First-principles data

compound	system	method	result
fifth intermediate in the aqueous cleavage of the Si-N bond of Si(NH2)2(OH)-NHSiH3 (a cluster model of silicon nitride) by OH⁻	4 further explicit waters, etchant at 1 mol/L, associative path; at this point: adduct	ωB97M-V/SMD//B3LYP-D4	Si(central)–N(leaving) Wiberg index 0.31; intrinsic atomic orbital partial charge on the central silicon atom 1.72 e; q_IAO(leaving N) -0.94 e
second transition state in the aqueous cleavage of the Si-N bond of SiCl(OH)2-NHSiH3 (a cluster model of nitride with leftover Cl) by F⁻	3 further explicit waters, etchant at 1 mol/L, associative path; at this point: H transfer	ωB97M-V/SMD//B3LYP-D4	Si(central)–N(leaving) Wiberg index 0.51; intrinsic atomic orbital partial charge on the central silicon atom 1.74 e; q_IAO(leaving N) -1.03 e
second intermediate in the aqueous cleavage of the Si-N bond of Si(OSiH3)3-NHSiH3 (a cluster model of silicon oxynitride) by HO2⁻ (keeping its O-O bond)	3 further explicit waters, etchant at 1 mol/L, associative path; at this point: adduct	ωB97M-V/SMD//B3LYP-D4	Si(central)–N(leaving) Wiberg index 0.44; intrinsic atomic orbital partial charge on the central silicon atom 1.81 e; q_IAO(leaving N) -0.95 e
the second transition state in the aqueous cleavage of the Si-N bond of Si(OH)2F-NHSiH3 (a cluster model of silicon nitride) by two HF	3 further explicit waters, etchant at 1 mol/L, its parts already together, associative path; at this point: Si-N breaks	ωB97M-V/SMD//B3LYP-D4	Si(central)–N(leaving) Wiberg index 0.24; intrinsic atomic orbital partial charge on the central silicon atom 1.98 e; q_IAO(leaving N) -0.97 e
the third intermediate in the aqueous cleavage of the Si-N bond of Si(NH2)3-NH2 (a cluster model of silicon nitride) by F⁻	3 further explicit waters, etchant at 1 mol/L, associative path; at this point: adduct	ωB97M-V/SMD//B3LYP-D4	Si(central)–N(leaving) Wiberg index 0.41; intrinsic atomic orbital partial charge on the central silicon atom 1.76 e; q_IAO(leaving N) -0.79 e; bond order (Wiberg) of the new Si–F linkage 0.47
first transition state in water for Si-N bond scission in the SiN cluster model Si(NHSiH3)2(NH2)-NHSiH3 by HF in combination with H3PO4	3 further explicit waters, etchant at 1 mol/L, its parts already together, associative path; at this point: Si-F forms and H transfer	ωB97M-V/SMD//B3LYP-D4	Si(central)–N(leaving) Wiberg index 0.78; intrinsic atomic orbital partial charge on the central silicon atom 1.75 e; q_IAO(leaving N) -1.15 e; Wiberg bond index of the forming Si–F bond 0.07
first transition state in the aqueous cleavage of the Si-N bond of Si(NHSiH3)2(OH)-NHSiH3 (a cluster model of silicon nitride) by H2O2 (keeping its O-O bond)	3 further explicit waters, etchant at 1 mol/L, associative path; at this point: Si-O forms	ωB97M-V/SMD//B3LYP-D4	Si(central)–N(leaving) Wiberg index 0.55; intrinsic atomic orbital partial charge on the central silicon atom 1.77 e; q_IAO(leaving N) -0.97 e; Wiberg bond index of the forming Si–O bond 0.17
fifth transition state in the aqueous cleavage of the Si-N bond of Si(CH3)(NH2)2-NHSiH3 (a cluster model of SiCN) by water (helped by NH3)	3 further explicit waters, etchant at 1 mol/L, associative path; at this point: Si-N breaks	ωB97M-V/SMD//B3LYP-D4	Si(central)–N(leaving) Wiberg index 0.21; intrinsic atomic orbital partial charge on the central silicon atom 1.66 e; q_IAO(leaving N) -0.96 e
second transition state for breaking the Si-N bond between Si(NH2)3 and NH2 by F⁻ ion in water, in a cluster model of silicon nitride	6 further explicit waters, etchant at 1 mol/L, associative path; at this point: H transfer	ωB97M-V/SMD//B3LYP-D4	Si(central)–N(leaving) Wiberg index 0.54; intrinsic atomic orbital partial charge on the central silicon atom 1.76 e; q_IAO(leaving N) -0.92 e
fifth intermediate in the aqueous cleavage of the Si-N bond of Si(NH2)3-NH2 (a cluster model of silicon nitride) by H3PO4	4 further explicit waters, etchant at 1 mol/L, associative path; at this point: adduct	ωB97M-V/SMD//B3LYP-D4	Si(central)–N(leaving) Wiberg index 0.48; intrinsic atomic orbital partial charge on the central silicon atom 1.75 e; q_IAO(leaving N) -0.76 e
fourth transition state in the aqueous cleavage of the Si-N bond of SiF3-N(SiH3)2 (a cluster model of silicon nitride) by H2O2 (keeping its O-O bond)	3 further explicit waters, etchant at 1 mol/L, associative path; at this point: Si-O forms	ωB97M-V/SMD//B3LYP-D4	Si(central)–N(leaving) Wiberg index 0.46; intrinsic atomic orbital partial charge on the central silicon atom 1.96 e; q_IAO(leaving N) -1.10 e; Wiberg bond index of the forming Si–O bond 0.12
first intermediate in the aqueous acid hydrolysis of the Si-N bond of Si(NH2)3-NH2 (a cluster model of silicon nitride) with H3O⁺	2 further explicit waters, etchant at 1 mol/L, associative path; at this point: adduct	ωB97M-V/SMD//B3LYP-D4	Si(central)–N(leaving) Wiberg index 0.81; intrinsic atomic orbital partial charge on the central silicon atom 1.72 e; q_IAO(leaving N) -1.05 e; bond order (Wiberg) of the new Si–O linkage 0.38